At the r²SCAN level, CuPtPS₂ (space group Cmc2₁) shows a highest polar LO phonon frequency of 490 cm^-1.
According to r²SCAN, cubic Laves phase HfMo₂ has a Drude plasma frequency of 5.1 eV, an rms electron speed at EF of 0.62 ×10⁶ m/s, a logarithmic average phonon frequency ω_log of 19 meV, a ħω̄_2 of 21 meV, an EPC constant λ × second moment of the phonon energy ⟨ω²⟩ of 120 meV² and a median phonon energy weighted by α²F(ω)/ω of 22 meV.
According to r²SCAN, BiTiSbO₆ (space group P3̄1c) has a max. phonon frequency of 705 cm^-1, a maximum ωLO(Γ) of 705 cm^-1, a phonon band center of 354 cm^-1, a TD derived from the average phonon frequency of 678 K, a largest phonon band gap of 0 cm^-1 and a vibrational energy at 0 K of 65.8 meV/atom.
At the r2SCAN+rVV10 level, BiI3 (space group P-31m) (remark: without LO-TO splitting) shows a highest optical phonon frequency at Γ of 139 cm^-1.
At the r²SCAN level, Na₃Ba₂B₆O₁₂F (space group P6₃/m) shows an rms displacement of O along c at 298 K of 0.145 Å, an rms displacement of O perpendicular to c at 298 K of 0.103 Å, an rms displacement of F along c at 298 K of 0.117 Å and an rms displacement of F perpendicular to c at 298 K of 0.121 Å.
According to r2SCAN+U, brownmillerite-type Sr₂MnGaO₅ (at 600 K) has an a-axis κph within one 100 nm crystallite of 1.6 W/m·K, a b-axis lattice thermal conductivity of a single 100 nm grain of 1.8 W/m·K and a lattice thermal conductivity κL of an individual 100 nm crystallite along the c axis of 2.1 W/m·K.
At the r2SCAN+U and HSE06 level, CoPtF₆ (space group R3̄) shows a high-frequency dielectric constant ε∞ of 2.96, an ionic contribution to the dielectric constant of 1.81, a refractive index n of 1.72, a refractive index anisotropy (Δn) of 0.043, a sub-bandgap reflectance of 0.070 and a high-frequency polarizability α∞ of 9.31 Å³ per formula unit.
At the HSE06 with spin–orbit coupling level, Ag₂CdSiSe₂S₂ (space group C2) shows a σ/τ (undoped, 900 K) of 0.00017 ×10¹⁸ per Ω m s.
At the r²SCAN level, DyAl₃ (space group R3̄m) shows an average on-site force constant of Dy of 161 N/m and an average on-site force constant of Al of 98 N/m.
According to r2SCAN and PBEsol+U, Y2ScCrS6 (space group P21/c) has a wavenumber ν̃ of the most intense IR line of 253 cm^-1, an intensity of the strongest IR band of 995 km/mol, an IR intensity summed over all modes of 6736 km/mol and a highest polar LO phonon frequency of 377 cm^-1.
At the r²SCAN level, LaInWO₆ (space group P3̄1c) shows a high-frequency dielectric constant ε∞ of 4.48, an ionic contribution to the dielectric constant of 34.7, a refractive index n of 2.12, a refractive index anisotropy (Δn) of 0.167, a sub-bandgap reflectance of 0.128 and a high-frequency polarizability α∞ of 16.5 Å³ per formula unit.
At the r²SCAN level, Na₂AuAs (space group Cmcm) (remark: without LO-TO splitting) shows a highest optical phonon frequency at Γ of 232 cm^-1.